Simulation summary

Crystal	Case	Theory	Remark	Absolute IR intensity A per cell (E-field perpendicular to the surface) [km/mol]
α-cristobalite SiO2(101) with 4.9 single silanols per nm²	band of the Si-O stretch of O bonded to Ge and Si (mixed with the Ge-O stretch of O bonded to Ge and Si; one mode per cell) at the reacting site after the step Ge-O-H* + HfCl4 → Ge-O-HfCl3* + HCl (earlier: GeCl4 binds at O-H and loses Cl as HCl, then H2O replaces the grafted group's Cl with OH, releasing HCl (three times)), 1.6 nm² cell	rev-vdW-DF2	not checked against measurements; the product may have lower forms	230